First-principles data

reaction Mo(NH3)(Cp)* → Mo(Cp)* + NH3* on Mo/N-terminated β-Mo2N(001) by harmonic transition-state theory on optB88-vdW//rev-vdW-DF2 (remark: the same calculation in rev-vdW-DF2 missed its lab check on barriers) -> log10 of the rate constant of the forward reaction in s⁻¹ at 200 °C 12.5, log10 of the rate constant of the forward reaction in s⁻¹ at 300 °C 12.7, log10 of the rate constant of the forward reaction in s⁻¹ at 400 °C 12.8
CH$_{3}$COH* → CH$_{3}$CO* + H* on Rh(111) by harmonic transition-state theory on r²SCAN+rVV10//rev-vdW-DF2 (remark: the same calculation in rev-vdW-DF2 missed its lab check on barriers; the slab's lower magnetic state isn't used) -> log10 of the rate constant of the forward reaction in s⁻¹ at 200 °C 9.6, log10 of the rate constant of the forward reaction in s⁻¹ at 300 °C 10.2, log10 of the rate constant of the forward reaction in s⁻¹ at 400 °C 10.7, log10(k$_{rev}$/s⁻¹) at 300 °C, per site at unit coverages 3.6
loss of one H atom from adsorbed CHOH to the Al/Ni-terminated NiAl(110) surface, leaving COH* and H* by harmonic transition-state theory on rev-vdW-DF2 (remark: this method missed its lab check on barriers) -> log10 of the rate constant of the forward reaction in s⁻¹ at 200 °C 7.0, log10 of the rate constant of the forward reaction in s⁻¹ at 300 °C 8.2, log10 of the rate constant of the forward reaction in s⁻¹ at 400 °C 9.1, log10(k$_{rev}$/s⁻¹) at 300 °C, per site at unit coverages 6.3
SiH$_{3}$Cl(ads) → SiH$_{3}$(ads) + Cl(ads) on tetragonal MoSi$_{2}$(110) (Mo/Si termination) by harmonic transition-state theory on RPBE//rev-vdW-DF2 (remark: it probably has a faster way to split) -> log10 of the rate constant of the forward reaction in s⁻¹ at 200 °C 11.4, log10 of the rate constant of the forward reaction in s⁻¹ at 300 °C 11.6, log10 of the rate constant of the forward reaction in s⁻¹ at 400 °C 11.8, log10(k$_{rev}$/s⁻¹) at 300 °C, per site at unit coverages 9.7, log10 of the reactive sticking probability at 300 °C 0.0
BF$_{2}$* → BF* + F* on Mo(110) by harmonic transition-state theory on optB88-vdW//rev-vdW-DF2 (remark: the same calculation in rev-vdW-DF2 missed its lab check on barriers) -> log10 of the rate constant of the forward reaction in s⁻¹ at 200 °C 9.6, log10 of the rate constant of the forward reaction in s⁻¹ at 300 °C 10.1, log10 of the rate constant of the forward reaction in s⁻¹ at 400 °C 10.5, log10(k$_{rev}$/s⁻¹) at 300 °C, per site at unit coverages 5.8
CHCH(O)CHC* → CCHCH(C)O* + H* on Ru(0001) by harmonic transition-state theory on RPBE//rev-vdW-DF2 -> log10 of the rate constant of the forward reaction in s⁻¹ at 200 °C 10.7, log10 of the rate constant of the forward reaction in s⁻¹ at 300 °C 11.2, log10 of the rate constant of the forward reaction in s⁻¹ at 400 °C 11.6, log10(k$_{rev}$/s⁻¹) at 300 °C, per site at unit coverages 8.7
reaction Cu(hfac)(vtms)* + H* → Cu(vtms)* + Hhfac* on Al-terminated θ-CuAl2(001), Hhfac: hexafluoroacetylacetone (enol), hfac: hexafluoroacetylacetonate, vtms: vinyltrimethylsilane, SiC5H12 by harmonic transition-state theory on RPBE//rev-vdW-DF2 (remark: only an estimate, as no saddle converged) -> log10 of the forward rate constant in site⁻¹ s⁻¹ at 200 °C and unit coverages 3.0, log10 of the forward rate constant in site⁻¹ s⁻¹ at 300 °C and unit coverages 4.8, log10 of the forward rate constant in site⁻¹ s⁻¹ at 400 °C and unit coverages 6.0, log10(k$_{rev}$/s⁻¹) at 300 °C, per site at unit coverages 2.3
COOH* → COH* + O* on Ir(111) by harmonic transition-state theory on optB88-vdW//rev-vdW-DF2 (remark: the same calculation in rev-vdW-DF2 missed its lab check on barriers) -> log10 of the rate constant of the forward reaction in s⁻¹ at 200 °C -5.6, log10 of the rate constant of the forward reaction in s⁻¹ at 300 °C -2.3, log10 of the rate constant of the forward reaction in s⁻¹ at 400 °C 0.0, log10(k$_{rev}$/s⁻¹) at 300 °C, per site at unit coverages -0.9